ligand-elimination step MoF* + H* → Mo* + HF* on Mo(321) by rev-vdW-DF2 → d_TS(Mo-F), breaking bond 3.87 Å, d_TS(F-H), forming bond 1.15 Å, ν‡ (magnitude of the imaginary frequency, fixed slab) 828 cm⁻¹, net Bader charge on the adsorbate in the activated complex -0.56 e, zero-point energy correction to the forward activation energy -0.08 eV